{"formula": "tetragonal PtCo3", "sg": "P4/mmm, tetragonal", "xc": "RPA@PBEsol", "remark": "doubtful: it includes the strain energy of another functional's geometry", "heat of formation [eV per atom]": -0.06}
{"formula": "tetragonal Cu3Ti2", "sg": "P4/nmm, tetragonal", "xc": "vdW-DF2", "electronic density of states near the Fermi level (within about 0.4 eV) [states/eV per atom]": 0.577, "near-EF spin polarization [%]": 1.21, "maximum site-projected spin moment [Bohr magnetons]": 0.271}